- trigonal CsRbTeF6 (P3), F_i⁰, calculated in a cell of 27 atoms: DFT (PBEsol) total spin moment m_s of the cell 1 μ_B, maximum site-projected spin moment 0.182 μ_B
- cubic LaAgInGa (F-43m), Cd_In, dopant: Cd, 25%: r²SCAN+rVV10 (remark: doubtful) total spin moment m_s of the cell 0.407 μ_B, maximum site-projected spin moment 0.019 μ_B
- monoclinic manganous carbonate (MnCO3) (P2/c), Vac_Mn⁰, calculated in a cell of 40 atoms: DFT (PBEsol) (remark: not the ground state) total spin moment m_s of the cell 33 μ_B, maximum site-projected spin moment 4.286 μ_B
- rocksalt magnesium selenide (Fm-3m), Hf_Mg, 1 out of 16: WC (remark: doubtful: the moment doesn't fit the electron count, so bands are partly filled on this k-mesh) total spin moment m_s of the cell 1.728 μ_B, maximum site-projected spin moment 0.989 μ_B
- davemaoite (monocalcium silicate) (Pm-3m), Ru_Si, 1 out of 7: r2SCAN meta-GGA total spin moment m_s of the cell 2 μ_B, maximum site-projected spin moment 1.140 μ_B
- rhombohedral MnCu2TeO6 (R3), Vac_Cu⁰ (3-fold site), calculated in a cell of 40 atoms: N12 total spin moment m_s of the cell 4.995 μ_B, maximum site-projected spin moment 2.488 μ_B
- rhombohedral MgZn6O7 (R3m), Vac_Zn⁰ (site 1 of 6), calculated in a cell of 42 atoms: r²SCAN+D3(BJ) total spin moment m_s of the cell 1.966 μ_B, maximum site-projected spin moment 0.363 μ_B
- tetragonal Hf2FeIr2CuGa2 (P-4m2), Zr_Hf, dopant: Zr, 25%: TM (remark: doubtful: the cells may differ in a second way, such as a distortion that only some of them made, so their differences needn't come from the stated change) total spin moment m_s of the cell 0.897 μ_B, maximum site-projected spin moment 0.712 μ_B
- BaCrO4 (I41/amd), Cs substituting for Ba, 1 in 6: DFT (PBEsol) (remark: doubtful) total spin moment m_s of the cell 0.999 μ_B, maximum site-projected spin moment 0.080 μ_B
- silicon(IV) sulfide (SiS2), Ga_Si in a sheet, dopant: Ga, 4.17%: r²SCAN+rVV10 total spin moment m_s of the cell 1 μ_B, maximum site-projected spin moment 0.134 μ_B
- tetragonal iron trigallide (FeGa3) (P42/mnm), Li_Fe, 1 out of 8: r2SCAN meta-GGA (remark: doubtful) total spin moment m_s of the cell 1 μ_B, maximum site-projected spin moment 0.989 μ_B
- monoclinic ordered In0.5Ga0.5S0.125Se0.875 (Cm), Vac_In⁰ (site 2 of 4), calculated in a cell of 48 atoms: HISS (remark: doubtful) total spin moment m_s of the cell 1 μ_B
- rhombohedral Ca4IrO6 (R-3c), Rh_Ir, 1 out of 4: DFT (PBEsol) total spin moment m_s of the cell 4 μ_B, maximum site-projected spin moment 0.588 μ_B
- orthorhombic manganese tungsten oxide (MnWO4) (Cmcm), O_i⁰, calculated in a cell of 36 atoms: DFT (PBEsol) (remark: not the ground state) total spin moment m_s of the cell 28 μ_B, maximum site-projected spin moment 4.062 μ_B
- Na2H4AlO4Cl (P4/nmm), neutral Na-on-Al antisite, 48-atom cell: DFT (PBEsol) total spin moment m_s of the cell 2 μ_B, maximum site-projected spin moment 0.181 μ_B
- trigonal RbIrPoO6 (P312), Po_i⁰, calculated in a cell of 27 atoms: r2SCAN meta-GGA total spin moment m_s of the cell 2 μ_B, maximum site-projected spin moment 0.385 μ_B
- hexagonal Sr7H12Br2 (P-6), Vac_Br⁰ (23-fold site), calculated in a cell of 63 atoms: r²SCAN+D3(BJ)-ATM total spin moment m_s of the cell 1 μ_B, maximum site-projected spin moment 0.014 μ_B
- LiSr2AgO4 (P4/mmm), neutral Ag vacancy, 32-atom cell: SCAN total spin moment m_s of the cell 3 μ_B, maximum site-projected spin moment 0.574 μ_B
- rhombohedral Sr3CaIrO6 (R-3c), S_O, 1 out of 24: DFT (PBEsol) total spin moment m_s of the cell 3.946 μ_B, maximum site-projected spin moment 0.517 μ_B
- tetragonal Rb2SiH5F (I4mm), Vac_F⁰, calculated in a cell of 36 atoms: r2SCAN meta-GGA total spin moment m_s of the cell 1 μ_B, maximum site-projected spin moment 0.105 μ_B
- monoclinic Cu2HgGeS2Se2 (C2), Cl_Se, 1 out of 8: r2SCAN meta-GGA total spin moment m_s of the cell 0.993 μ_B, maximum site-projected spin moment 0.171 μ_B
- cubic BaSrSi (F-43m), Vac_Si⁰, calculated in a cell of 24 atoms: r²SCAN+D4 total spin moment m_s of the cell 2 μ_B, maximum site-projected spin moment 0.042 μ_B
- chalcopyrite CdSnAs2 (I-42d), Se substituting for Cd, 1 in 8: r2SCAN meta-GGA (remark: doubtful) total spin moment m_s of the cell 0.000 μ_B, maximum site-projected spin moment 0.000 μ_B
- triclinic ordered Cd0.5Hg0.5C2N2Se2 (P1), Bi_Se, 1 out of 8: DFT (PBEsol) (remark: doubtful: the cell isn't fully relaxed) total spin moment m_s of the cell 1 μ_B, maximum site-projected spin moment 0.183 μ_B
- MgAg2GeS4 (Pmn21), Sb substituting for Ge, 1 in 4: r2SCAN meta-GGA total spin moment m_s of the cell 1 μ_B, maximum site-projected spin moment 0.188 μ_B
- tetragonal ordered BeS0.5Se0.5 (I-42d), Sb_S, 1 out of 8: SOGGA11 (remark: doubtful) total spin moment m_s of the cell 0.333 μ_B, maximum site-projected spin moment 0.070 μ_B
- monoclinic SrHOBr (C2/m), N_O, 1 out of 8: r2SCAN meta-GGA total spin moment m_s of the cell 1 μ_B, maximum site-projected spin moment 0.284 μ_B
- zincblende Si0.5Ge0.5, Au_Si, dopant: Au, 6.25%: r2SCAN meta-GGA (remark: doubtful: the moment doesn't fit the electron count, so bands are partly filled on this k-mesh) total spin moment m_s of the cell 1.666 μ_B, maximum site-projected spin moment 0.205 μ_B
- geikielite (magnesium titanium trioxide), Ir_Mg, 1 out of 8: DFT (PBEsol) (remark: doubtful) total spin moment m_s of the cell 0.483 μ_B, maximum site-projected spin moment 0.102 μ_B
- cubic Mn2CoAl (F-43m), Pd_Al, 1 out of 8: DFT (PBEsol) (remark: doubtful: the moment doesn't fit the electron count, so bands are partly filled on this k-mesh) total spin moment m_s of the cell 14.24 μ_B, maximum site-projected spin moment 2.496 μ_B
- double perovskite Ba2ScSbO6, P_O, 1 out of 24: DFT-LDA total spin moment m_s of the cell 1 μ_B, maximum site-projected spin moment 0.300 μ_B
- hexagonal CaLaPt4In2 (P-6m2), Fe_Pt (next to 3 Ca, 3 In, 1 La and 4 Pt), 1 out of 16: HSE06 hybrid DFT (remark: doubtful) total spin moment m_s of the cell 3.153 μ_B